Simulation summary

P63/mmc Pm(0001) on R-3c AlF3(0001) by r²SCAN+rVV10 → shortest nearest-neighbor distance across the interface 2.31 Å, interface dipole -2.55 eV
P4/mmm TiAl(001) on I-4 InPS4(100) by r²SCAN+rVV10 → shortest nearest-neighbor distance across the interface 2.35 Å, interface dipole -0.74 eV
Fm-3m DyH2(110) on Pa-3 FeS2(100) by r²SCAN+rVV10 → shortest nearest-neighbor distance across the interface 1.57 Å, interface dipole -2.64 eV
P-3m1 Sc2C(01-11) on F-43m GaP(110) by r²SCAN+rVV10 → shortest nearest-neighbor distance across the interface 1.83 Å, interface dipole -1.01 eV
Cmcm ZrSi2(021) on P2_1/m ZrSe3(001) by r²SCAN+rVV10 → shortest nearest-neighbor distance across the interface 2.30 Å, interface dipole 0.05 eV
Fm-3m TbTe(100) on P6_3cm GdInO3(10-10) by r²SCAN+rVV10 → shortest nearest-neighbor distance across the interface 2.08 Å, interface dipole 0.39 eV
Pm-3m Pd3Sn(111) on I4/mcm Ba3SiO5(110) by r²SCAN+rVV10 → shortest nearest-neighbor distance across the interface 2.13 Å, interface dipole 2.35 eV
P6_3/mmc Ta3AlC2(0001) on Fd-3m Ge(111) by r²SCAN+rVV10 → shortest nearest-neighbor distance across the interface 2.63 Å, interface dipole 0.44 eV
P6_3/mmc Zr(0001) on P-62m TaN(11-20) by r²SCAN+rVV10 → shortest nearest-neighbor distance across the interface 2.12 Å
P2_1/m ZrTe3(001) on Cmce KO(110) by r²SCAN+rVV10 → shortest nearest-neighbor distance across the interface 3.43 Å, interface dipole 2.38 eV
I-43d Y2C3(110) on P-42_1m BaS3(001) by r²SCAN+rVV10 → shortest nearest-neighbor distance across the interface 2.61 Å, interface dipole -1.27 eV
Pm-3m ZrRh3(111) on P2_12_12_1 BaGeO3(001) by r²SCAN+rVV10 → shortest nearest-neighbor distance across the interface 2.13 Å, interface dipole 2.91 eV
I41/a BaMoO4(001) on Cmc21 SrBi2Ta2O9(100) by r²SCAN+rVV10 → shortest nearest-neighbor distance across the interface 2.38 Å, interface dipole -1.18 eV
Ibam Ti6Ge5(010) on Pnma Ca2Sn(001) by r²SCAN+rVV10 → shortest nearest-neighbor distance across the interface 2.85 Å, interface dipole 1.16 eV
P6/mmm TaB2(10-11) on R-3 Zn2SiO4(21-31) by r²SCAN+rVV10 → shortest nearest-neighbor distance across the interface 2.06 Å, interface dipole -0.54 eV
Im-3m Li(110) on Pbcm CaNb2O4(010) by r²SCAN+rVV10 → shortest nearest-neighbor distance across the interface 1.84 Å, interface dipole 1.13 eV
Fm-3m YSe(100) on P-4m2 AlInAs2(001) [zincblende (100)] by r²SCAN+rVV10 → shortest nearest-neighbor distance across the interface 3.00 Å, interface dipole -1.11 eV
P6_3/m Nb3S4(10-10) on Pm-3m SrZrO3(110) by r²SCAN+rVV10 → shortest nearest-neighbor distance across the interface 1.93 Å, interface dipole 0.37 eV
Im-3m Cr(110) on F-43m TiNiSn(110) by r²SCAN+rVV10 → shortest nearest-neighbor distance across the interface 2.55 Å, interface dipole 0.59 eV
Fd-3m LaPt2(110) on P-62m CaP(10-10) by r²SCAN+rVV10 → shortest nearest-neighbor distance across the interface 2.50 Å, interface dipole 0.53 eV
P6/mmm ThNi2(10-10) on Pm-3m Ca3SnO(110) by r²SCAN+rVV10 → shortest nearest-neighbor distance across the interface 2.05 Å, interface dipole 2.73 eV
Pm-3n Nb3Ge(110) on Ia-3 Gd2O3(110) by r²SCAN+rVV10 → shortest nearest-neighbor distance across the interface 1.97 Å, interface dipole 1.78 eV
Pm-3m CuAu3(100) on Ia-3d Y3Al5O12(100) by r²SCAN+rVV10 → shortest nearest-neighbor distance across the interface 1.89 Å, interface dipole 1.10 eV
Fm-3m Ag(111) on I4_1/amd YPO4(110) by r²SCAN+rVV10 → shortest nearest-neighbor distance across the interface 2.41 Å, interface dipole 0.14 eV